Crystal & Symmetry & Functional & ρ_calc [g cm⁻³] & Signed distance to the hull of all other phases (positive above) [meV/atom] & Cohesive energy [eV atom⁻¹] & N(EF) [per eV per atom] \\
\hline
MgRhGe & P4/nmm & r2SCAN meta-GGA & 6.53 & 32 & 4.25 & 0.40 \\